Simulation summary

formula, symmetry, system, functional, remark, result
orthorhombic Na₄AlNH₄, #36, -, r2SCAN+rVV10, -, volume 13.1 A^3/atom
orthorhombic CaNiO₂ (calcium nickel oxide), #59, -, r2SCAN+U, -, formation energy -2.14 eV/atom
Cd7Cr22S40, C2, -, r2SCAN, -, volume 19.1 A^3/atom
cubic V₃Co₂Si (vanadium cobalt silicide), #227, -, r2SCAN, -, volume 12.2 A^3/atom
MnRuIrBe, P4mm, -, r2SCANh, -, mass density 12.12 g/cc; ΔE vs. competing phases 71 meV atom⁻¹
Pd7Se4, P21212, -, r2SCAN, -, volume 17.6 A^3/atom
triclinic Ga₅Si (gallium silicide), #2, -, r2SCAN, -, formation energy 0.04 eV/atom
ZrTi2Si, P4/mmm, -, r2SCAN, the magnetic order is undecided, net magnetic moment μ 0.05 μB/atom
RaSnF6, F-43m, -, r2SCAN, -, formation energy -3.24 eV/atom
rhombohedral CoMnS₂ (cobalt manganese sulfide), #160, -, r2SCAN, -, volume 19.5 A^3/atom
cubic intermetallic FeCuSn, #216, -, r2SCAN, -, formation energy 0.26 eV/atom
monoclinic Ra₂SiO₄, #15, -, r2SCAN, -, net magnetic moment μ 0.00 μB/atom
tetragonal CaMg₃Te₄ (calcium magnesium telluride), #123, start: r²SCAN, G0W0 from r2SCAN, -, lowest direct Eg^QP (G0W0 from r2SCAN) 2.06 eV; minimum direct gap minus fundamental gap from G0W0 on top of r2SCAN 0.46 eV
hexagonal Ba₅AuSb₃ (barium gold antimonide), #193, (10-12) surface plane, r2SCAN, -, surface energy 0.52 J m-2
ZrC2N4, Pbcn, -, r2SCAN+rVV10, -, formation energy -0.65 eV/atom
orthorhombic intermetallic LaMg₂Pt, #63, nonmagnetic calculation, r2SCAN, -, mass density 6.79 g/cc; cohesion energy 4.01 eV/atom; N(EF) 0.516 per eV per atom